First-principles data

compound, case, method, remark, "infrared intensity (per cell, field normal to the surface) [km/mol]"
amorphous SiO2 with 4.1 OH per nm², "band of the bend of OH bonded to Si (mixed with the Si-O stretch of OH bonded to Si; motion of the slab's own bonds; the 3rd highest in wavenumber of 3 such; 3 modes per cell), 1.5 nm² cell", GGA-PBEsol, "not checked against measurements; one small patch, and a learned potential made the glass; less sure, as it couples to atoms that were held", 110
β-Si3N4(0001) with 6.0 NH2/nm² and 6.0 NH/nm², "band of the rock of NH2 bonded to Si (mixed with the bend of CH bonded to two C and Ru; 2 modes per cell) at the reacting site after the step N-H* + RuCp2 → N-Ru(C5H5)* + CpH, 1.5 nm² surface cell", rev-vdW-DF2, not checked against measurements; the product may have lower forms, 38